First-principles data

At the SCAN level, Al5In3P4As4 in P1 (remark: doubtful: it includes the strain energy of another functional's geometry) shows an energy relative to the composition-weighted average of In2PAs and Al2PAs in their Cm forms of 13.97 meV per atom.